Computed values

rev-vdW-DF2 predicts that GeBiSb3Te7 [P3m1] (+3% biaxial strain in the (0001) plane) has an out-of-plane strain ε⊥ for the (0001) orientation of -3.206 %.
PBE+D3(BJ) predicts that BiSb₇Te₁₂ [R3m] (-1% equibiaxial strain in (0001)) has an out-of-plane strain ε⊥ for the (0001) orientation of 1.077 %.
DFT (PBEsol) predicts that hcp La [P63/mmc] (+0.8% biaxial strain in the (0001) plane) has an out-of-plane strain ε⊥ for the (0001) orientation of -0.571 %.
PBE+D3(BJ) gives TiSnS3Te [P3m1] (-0.5% biaxial strain in the (0001) plane) an out-of-plane strain ε⊥ for the (0001) orientation of 0.316 %.
DFT (PBEsol) predicts that InFe3O6 [R3] (-1.5% biaxial strain in the (0001) plane) has an out-of-plane strain ε⊥ for the (0001) orientation of 1.589 %.
PBE+D3(BJ) predicts that 2H-WSe2 [P63/mmc] (+3.6% biaxial strain in the (0001) plane) has an out-of-plane strain ε⊥ for the (0001) orientation of -1.316 %.
DFT (PBEsol) predicts that 2H-SiC [P6₃mc] (+1% equibiaxial strain in (0001)) has an out-of-plane strain ε⊥ for the (0001) orientation of -0.202 %.
rev-vdW-DF2 gives Ge2Ga2Te5 [P-3m1] (-1.2% biaxial strain in the (0001) plane) an out-of-plane strain ε⊥ for the (0001) orientation of 1.174 %.
DFT (PBEsol) gives Co₂Cu [P3̄m1] (+1.5% equibiaxial strain in (0001)) an out-of-plane strain ε⊥ for the (0001) orientation of -0.851 %.
DFT (PBE) predicts that MoN [P63/mmc] (-1.6% biaxial strain in the (0001) plane) has an out-of-plane strain ε⊥ for the (0001) orientation of 0.902 %.
DFT (PBEsol) predicts that Al₂NP [P3m1] (-2% equibiaxial strain in (0001)) has an out-of-plane strain ε⊥ for the (0001) orientation of 1.272 %.
DFT (PBEsol) gives In₂CS [P3m1] (-1% equibiaxial strain in (0001)) an out-of-plane strain ε⊥ for the (0001) orientation of 0.480 %.